crystal	space group	theory	m$_{e}$* [m0]
Mg2CdZnO4	I-42m	HSE06	0.30